Simulation summary

| crystal | case | functional | remark | result |
|---|---|---|---|---|
| Fe_2 on clean NiAl(110) | most stable flat-lying geometry | r2SCAN+rVV10 | - | minimum Fe–Fe distance within the cluster 2.75 Å; distance to the nearest surface Ni atom 2.27 Å; Bader net charge on the supported cluster (positive = electron-deficient) 0.06 e; Hirshfeld-partitioned net spin moment on the supported cluster 6.6 Bohr magnetons; binding energy of the cluster to the surface, relative to the free cluster in the same frozen geometry (positive if bound) 5.79 eV |
| a 6-atom Fe cluster on Ti(0001) | lowest heaped or upright form | GGA-PBEsol | includes a change of the slab's own moment; the program warned about an electronic state; the slab's magnetism may be an artefact; its magnetic state differs between methods | minimum Fe–Fe distance within the cluster 2.33 Å; distance to the nearest surface Ti atom 2.25 Å; Hirshfeld-partitioned net spin moment on the supported cluster 11.9 Bohr magnetons; binding energy of the cluster to the surface, relative to the free cluster in the same frozen geometry (positive if bound) 15.58 eV |
| 6-atom Fe cluster on the Co(0001) surface | most stable 3D or vertical isomer | RPBE | - | minimum Fe–Fe distance within the cluster 2.40 Å; distance to the nearest surface Co atom 2.32 Å; Bader net charge on the supported cluster (positive = electron-deficient) 0.70 e; Hirshfeld-partitioned net spin moment on the supported cluster 18.6 Bohr magnetons; binding energy of the cluster to the surface, relative to the free cluster in the same frozen geometry (positive if bound) 10.74 eV |
| supported Fe_3 cluster on NH2- and NH-covered β-Si3N4(10-10) (4.5 and 4.5 per nm², respectively) | most stable 3D or vertical isomer | r2SCAN+rVV10 | may include a change of the surface itself | minimum Fe–Fe distance within the cluster 2.20 Å; distance to the nearest surface N atom 2.10 Å; Bader net charge on the supported cluster (positive = electron-deficient) 0.09 e; Hirshfeld-partitioned net spin moment on the supported cluster 9.8 Bohr magnetons; binding energy of the cluster to the surface, relative to the free cluster in the same frozen geometry (positive if bound) 2.45 eV |
| 2-atom Fe cluster on the Cu(100) surface | most stable flat-lying geometry | r2SCAN+rVV10 | - | minimum Fe–Fe distance within the cluster 2.36 Å; distance to the nearest surface Cu atom 2.40 Å; Bader net charge on the supported cluster (positive = electron-deficient) 0.50 e; Hirshfeld-partitioned net spin moment on the supported cluster 6.8 Bohr magnetons; binding energy of the cluster to the surface, relative to the free cluster in the same frozen geometry (positive if bound) 5.20 eV |